{"formula": "Ir(OAc)(g) + e⁻ → Ir(g) + OAc⁻(g)", "xc": "r²SCAN-D4//ωB97X-D3(BJ)", "remark": "not checked against measurements; a ground state's spin is unsure", "thermochemical threshold at 0 K [eV]": 0.12}
{"formula": "CO⁺ + Fe(C4H6)(CO)2 + 2e⁻ fragmentation channel of gas-phase Fe(C4H6)(CO)3 under electron impact", "case": "ligand: butadiene", "xc": "PBE0-D3(BJ)//ωB97X-D3(BJ)", "remark": "not checked against measurements; the double hybrid and the other functionals disagree; a ground state's spin is unsure", "thermochemical threshold at 0 K [eV]": 15.72}
{"formula": "gas-phase dissociative ionization e⁻ + NMe2Pr → CH2NMe2 + C2H5⁺ + 2 e⁻", "case": "parent molecule: N,N-dimethylpropylamine", "xc": "r²SCAN-D4//ωB97X-D3(BJ)", "thermochemical threshold at 0 K [eV]": 11.26}
{"formula": "dissociative electron ionisation of an isolated PtI3 molecule into PtI2⁺, atomic iodine and 2 outgoing electrons", "xc": "CCSD(T)//ωB97X-D3(BJ)", "remark": "not checked against measurements; includes a large, rough spin-orbit shift", "thermochemical threshold at 0 K [eV]": 10.49}
{"formula": "gas-phase dissociative ionization e⁻ + BH2(NHtBu) → BH2 + NHtBu⁺ (rearranged) + 2 e⁻", "xc": "ωB97M-V//ωB97X-D3(BJ)", "remark": "not checked against measurements", "thermochemical threshold at 0 K [eV]": 10.81}
{"formula": "dissociative electron attachment to gas-phase IrH(PF3)4 producing IrH(PF3)3⁻ and PF3", "xc": "r²SCAN-D4//ωB97X-D3(BJ)", "remark": "not checked against measurements", "thermochemical threshold at 0 K [eV]": -0.31}
{"formula": "the gas-phase dissociative electron attachment e⁻ + SiFClI → SiFI + Cl⁻", "xc": "B2GP-PLYP-D3(BJ)//ωB97X-D3(BJ)", "remark": "not checked against measurements", "thermochemical threshold at 0 K [eV]": -0.66}
{"formula": "the gas-phase dissociative ionization e⁻ + Ru(EtCp)Me(CO)2 → Ru(EtCp)(CO)2 + CH3⁺ + 2 e⁻", "xc": "r²SCAN-D4//ωB97X-D3(BJ)", "remark": "not checked against measurements", "thermochemical threshold at 0 K [eV]": 12.31}
{"formula": "dissociative electron capture by gaseous MoF3(NH2) to give MoF2(NH2)⁻ and atomic fluorine", "xc": "r²SCAN-D4//ωB97X-D3(BJ)", "remark": "not checked against measurements; a ground state's spin is unsure", "thermochemical threshold at 0 K [eV]": 4.10}
{"formula": "gas-phase dissociative electron attachment e⁻ + BH2(NMe2) → BH(NMe2)⁻ + H", "xc": "ωB97M-V//ωB97X-D3(BJ)", "remark": "not checked against measurements", "thermochemical threshold at 0 K [eV]": 4.62}
{"formula": "dissociative electron capture by gaseous HfCl4(PH3) to give HfCl3(PH3)⁻ and atomic chlorine", "xc": "PBE0-D3(BJ)//ωB97X-D3(BJ)", "remark": "not checked against measurements; a ground state's spin is unsure", "thermochemical threshold at 0 K [eV]": 3.84}
{"formula": "the gas-phase dissociative electron attachment e⁻ + SiOCl2 → SiOCl + Cl⁻", "xc": "CCSD(T)//ωB97X-D3(BJ)", "remark": "not checked against measurements", "thermochemical threshold at 0 K [eV]": 0.79}
{"formula": "gas-phase dissociative electron attachment e⁻ + HfF4(SMe2) → HfF3(SMe2)⁻ (as loosely held pieces) + F", "xc": "PBE0-D3(BJ)//ωB97X-D3(BJ)", "remark": "not checked against measurements", "thermochemical threshold at 0 K [eV]": 6.13}
{"formula": "dissociative electron capture by gaseous MoCl2(CO)3 to give MoCl(CO)3⁻ and atomic chlorine", "xc": "r²SCAN-D4//ωB97X-D3(BJ)", "remark": "not checked against measurements; a ground state's spin is unsure", "thermochemical threshold at 0 K [eV]": -0.40}
{"formula": "the gas-phase ion-pair formation e⁻ + As(OEt) → As⁻ + OEt⁺ (rearranged) + e⁻", "xc": "r²SCAN-D4//ωB97X-D3(BJ)", "remark": "not checked against measurements", "thermochemical threshold at 0 K [eV]": 8.23}
{"formula": "gas-phase dissociative ionization e⁻ + Mn(MeCp)(CO) → Mn(MeCp)⁺ + CO + 2 e⁻", "xc": "PBE0-D3(BJ)//ωB97X-D3(BJ)", "remark": "not checked against measurements", "thermochemical threshold at 0 K [eV]": 7.42}
{"formula": "dissociative electron attachment to gas-phase PtF5 yielding F⁻ and PtF4", "xc": "PBE0-D3(BJ)//ωB97X-D3(BJ)", "remark": "not checked against measurements", "thermochemical threshold at 0 K [eV]": -1.94}
{"formula": "dissociative attachment of an electron to the isolated 1:1 tetrahydrofuran adduct of GeH2 to give the GeH2⁻ anion and free THF", "case": "thf: tetrahydrofuran", "xc": "ωB97M-V//ωB97X-D3(BJ)", "remark": "not checked against measurements", "thermochemical threshold at 0 K [eV]": -0.26}
{"formula": "gas-phase dissociative electron attachment e⁻ + Sn(OtBu)2 → Sn(OtBu) + OtBu⁻", "xc": "PBE0-D3(BJ)//ωB97X-D3(BJ)", "remark": "not checked against measurements", "thermochemical threshold at 0 K [eV]": 1.75}
{"formula": "dissociative electron capture by gaseous MoO3 to give MoO2⁻ and atomic oxygen", "xc": "CCSD(T)//ωB97X-D3(BJ)", "remark": "not checked against measurements; a large triples correction", "thermochemical threshold at 0 K [eV]": 3.91}
{"formula": "gas-phase dissociative electron attachment e⁻ + Sn(allyl)Me3 → Sn(allyl)Me2⁻ + CH3", "xc": "B2GP-PLYP-D3(BJ)//ωB97X-D3(BJ)", "remark": "not checked against measurements", "thermochemical threshold at 0 K [eV]": 1.10}
{"formula": "the gas-phase ion-pair formation e⁻ + MoF4Cl2 → MoF4Cl⁺ + Cl⁻ + e⁻", "xc": "B2GP-PLYP-D3(BJ)//ωB97X-D3(BJ)", "remark": "not checked against measurements", "thermochemical threshold at 0 K [eV]": 8.06}
{"formula": "the gas-phase ion-pair formation e⁻ + AlMe3(NH3) → AlMe3⁻ + NH3⁺ + e⁻", "xc": "r²SCAN-D4//ωB97X-D3(BJ)", "remark": "not checked against measurements", "thermochemical threshold at 0 K [eV]": 10.88}
{"formula": "the gas-phase dissociative electron attachment e⁻ + Rh(SiH3)(CO) → Rh(CO)⁻ + SiH3", "xc": "B2GP-PLYP-D3(BJ)//ωB97X-D3(BJ)", "remark": "not checked against measurements", "thermochemical threshold at 0 K [eV]": 1.48}